Nb$_{2}$RuCo$_{3}$ (10$\bar{1}$0) (P6$_{3}$/mmc, hexagonal), 4.1 Å thick; PET-OMat-S (machine-learned potential); specific surface energy: 2.5 J/m2
Sc$_{2}$AgGa (110) (P4/mmm, tetragonal), 4.7 Å thick; DFT-r2SCAN; calculated E$_{gap}$: 0.0 eV
InPd4Sb3 (Imm2), (010) surface, 11.2 Å film; DFT (LDA); work function φ: 5.0 eV
BaSr$_{2}$CrF$_{8}$ (P$\bar{1}$, triclinic); DFT-PBEsol (remark: doubtful); electron band mass: 6.74 m0
AgScCdAl (Pmmm, orthorhombic); DFT-PBEsol; density of states N(E) averaged over approximately E$_{F}$ ± 0.4 eV: 0.669 states/eV per atom
Pt$_{4}$Cu$_{3}$Al$_{3}$ (P3m1, trigonal), neutral Pt vacancy (V$_{\mathrm{Pt}}$) (next to 4 Al and 4 Cu), 30-atom simulation cell; DFT-PBEsol; density of states N(E) averaged over approximately E$_{F}$ ± 0.4 eV: 0.373 states/eV per atom
CrRh$_{3}$ (P$\bar{6}$m2, hexagonal), Rh-site Ni (Ni$_{\mathrm{Rh}}$) (next to 3 Cr and 9 Rh), 1 out of 27; DFT-r2SCAN; energy of substitution: 0.4 eV
Ti$_{3}$Co$_{2}$Pd$_{2}$As$_{4}$ (Pm, monoclinic), neutral As vacancy (V$_{\mathrm{As}}$) (next to 3 Co, 1 Pd and 4 Ti), 33-atom cell, chemical potentials of the pure elements; DFT-PBEsol; defect formation energy: 3.9 eV
HfTi$_{2}$SiO$_{8}$ (Imm2, orthorhombic); TM; electron band mass: 1.65 m0
CsRbCaCl$_{4}$ (100) (I4mm, tetragonal), 13.3 Å thick; DFT-r2SCAN; E$_{vac}$ − E$_{VBM}$: 6.4 eV
RhGaSb (F-43m), neutral Rh-on-Sb antisite, 24-atom cell, from the pure elements; vdW-DF-C09 (remark: doubtful: it includes the strain energy of another functional's geometry); defect formation energy: 1.1 eV
beta1-Ni$_{3}$Si, Ni-site Bi (Bi$_{\mathrm{Ni}}$), 1 out of 24; DFT-r2SCAN; energy of substitution: 4.7 eV
Mg$_{3}$Ag$_{7}$Ga$_{2}$ (I4/mmm, tetragonal), neutral Mg vacancy (V$_{\mathrm{Mg}}$) (12-fold site), 24-atom simulation cell; DFT-r2SCAN; density of states N(E) averaged over approximately E$_{F}$ ± 0.4 eV: 0.276 states/eV per atom
TiPt6Sn (P4/mmm); DFT-PBEsol; density of states N(E) averaged over approximately E$_{F}$ ± 0.4 eV: 0.450 states/eV per atom
Ta2W3CrN6 (C2/m); MS-B86bl (remark: doubtful: it includes the strain energy of another functional's geometry); formation energy per atom: -0.3 eV per atom
Li2AgAsS4 (I-42m), (100) surface, 5.5 Å film; sX-LDA; calculated direct gap E$_{g}$,dir: 2.793 eV
Ca2ZrO4 (Pbam), (010) surface, 19.6 Å film; SCAN+rVV10 (remark: doubtful: it includes the strain energy of another functional's geometry); specific surface energy: 1.5 J/m2
A15 Nb$_{3}$Te; DFT-r2SCAN; density of states N(E) averaged over approximately E$_{F}$ ± 0.4 eV: 0.500 states/eV per atom
Pd$_{3}$PtGe$_{2}$ (C2/c, monoclinic); DFT-r2SCAN; density of states N(E) averaged over approximately E$_{F}$ ± 0.4 eV: 0.202 states/eV per atom
Zr$_{2}$VTe$_{6}$ (C2/m, monoclinic), freestanding sheet, 1L; r2SCAN+rVV10 (remark: doubtful: it includes the strain energy of another functional's geometry); formation energy per atom: -0.7 eV per atom
Cu4Hg2Si2S4TeSe3 (P1); DFT-r2SCAN (remark: doubtful: the gap is so narrow that the bands may be inverted); electron band mass: 0.11 m0
Ag3TeSeS2F (Cm); SCAN; calculated E$_{gap}$: 1.1 eV
SiO$_{2}$ (P1, triclinic), O-site F (F$_{\mathrm{O}}$) (site 7 of 8), 1 out of 16; DFT-PBEsol (remark: doubtful); maximum site-projected spin moment: 0.301 Bohr magnetons
YAg2In, (110) film, about 10 Å thick, with Au for the outermost Ag; HSEsol; work function φ: 3.8 eV